[GW (G0W0 from r2SCAN)] InAl4N2P3 in R3m, No. 160, +2% biaxial strain in the (0001) plane, other dimensions held: theoretical min. direct gap = 0.916 eV
[hybrid DFT (HSE06)] TeSe3O in P1, +3% biaxial strain in the (001) plane: theoretical min. direct gap = 1.962 eV
[DFT (r2SCAN)] ordered Mg0.25Hg0.75Se in C2/m, No. 12: theoretical min. direct gap = 0.859 eV
[hybrid DFT (HSE06)] BeCdHgSe3 in P3m1, No. 156, +1% biaxial strain in the (0001) plane, other dimensions held: theoretical min. direct gap = 1.202 eV, hole effective mass (harmonic mean over directions) = 0.260 mₑ, elastic strain energy = 1.560 meV atom⁻¹, average in-plane normal stress (+ tensile, − compressive) = 1.097 GPa
[HISS+SOC] Al7AsSb6 in I-4m2, No. 119: theoretical min. direct gap = 1.591 eV
[r2SCAN+D3(BJ)] C2N2S in Pbca, No. 61: theoretical min. direct gap = 3.957 eV
[hybrid DFT (HSE06)] LiAlSiGeO6 in P2, No. 3, +1% biaxial strain in the (010) plane: theoretical min. direct gap = 6.439 eV, hole effective mass (harmonic mean over directions) = 2.422 mₑ, elastic strain energy = 0.966 meV atom⁻¹, average in-plane normal stress (+ tensile, − compressive) = 1.222 GPa
[revPBE0] Ne in Im-3m, No. 229, +1% biaxial strain in the (001) plane: theoretical min. direct gap = 15.78 eV; vs expt.: unstrained Ne (solid, Fm-3m): band gap 21.4 eV (single crystal)
[hybrid DFT (HSE06)] Ga2AlB2As5 in Cm, No. 8, +0.5% biaxial strain in the (010) plane: theoretical min. direct gap = 1.170 eV
[hybrid DFT (HSE06)] wurtzite SiC, started as wurtzite: theoretical min. direct gap = 5.089 eV; vs expt.: SiC (3C, F-43m): smallest direct gap 6.0 eV (298 K)
[HSE06+D3] CH3N3O2S in P-1, No. 2, +3% uniaxial strain along [001], other dimensions held: theoretical min. direct gap = 5.897 eV, hole effective mass (harmonic mean over directions) = 4.977 mₑ, elastic strain energy = 0.003 meV atom⁻¹, longitudinal stress in uniaxial tension (+) or compression (−) = 0.422 GPa
[DFT-PBEsol] ordered RbSbTe0.5Se1.5 in P1, No. 1: theoretical min. direct gap = 1.241 eV
[DFT-PBEsol] CsIF6 in R-3m, No. 166: theoretical min. direct gap = 4.005 eV
[DD-r2SCANH] Be2CuGaTe4 in I-42m, No. 121: theoretical min. direct gap = 2.349 eV
[hybrid DFT (HSE06)] CdGaAsSe in R3m, No. 160: theoretical min. direct gap = 1.012 eV
[hybrid DFT (HSE06)] ordered AlSe0.5S0.5 in P2/m, No. 10: theoretical min. direct gap = 2.566 eV, hole effective mass (harmonic mean over directions) = 0.805 mₑ